Within ωB97M-V//ωB97X-D3(BJ), the gas-phase dissociation Mg(NMe2)2⁻ → Mg(NMe2) + NMe2⁻ (remark: not checked against measurements) is found to have a dissociation energy at 0 K of 2.79 eV.

Within ωB97M-V//ωB97X-D3(BJ), the gas-phase dissociation InMeI⁻ → InI + CH3⁻ (remark: not checked against measurements) is found to have a dissociation energy at 0 K of 2.89 eV.

SH⁺ formation by elimination of neutral Se(SH) from gas-phase Se(SH)$_2$⁺ was studied in ωB97M-V//ωB97X-D3(BJ) (remark: not checked against measurements), where its dissociation energy at 0 K equals 3.94 eV.

Within ωB97M-V//ωB97X-D3(BJ), the gas-phase dissociation Rh(EtCp)(cod)⁺ → Rh(EtCp)⁺ + cod (cod: 1,5-cyclooctadiene) (remark: not checked against measurements) is found to have a dissociation energy at 0 K of 3.39 eV.

Within ωB97M-V//ωB97X-D3(BJ), the gas-phase dissociation PhEt⁺ → C8H9⁺ (SMILES C[CH]c1ccccc1) + H (parent molecule: ethylbenzene) (remark: not checked against measurements) is found to have a dissociation energy at 0 K of 1.86 eV.

Within ωB97M-V//ωB97X-D3(BJ), the gas-phase dissociation GeH(OMe)2⁺ → Ge(OMe)2 + H⁺ (remark: not checked against measurements) is found to have a dissociation energy at 0 K of 7.44 eV.

the dissociation of gaseous Hf(SiH$_3$)Cl$_3$⁺ into Hf(SiH$_3$)Cl$_2$ and Cl⁺ was studied in ωB97M-V//ωB97X-D3(BJ) (remark: not checked against measurements), where its dissociation energy at 0 K equals 9.37 eV.

Within ωB97M-V//ωB97X-D3(BJ), the gas-phase dissociation SnCpCl3⁻ → SnCl3⁻ + Cp (remark: not checked against measurements) is found to have a dissociation energy at 0 K of 0.13 eV.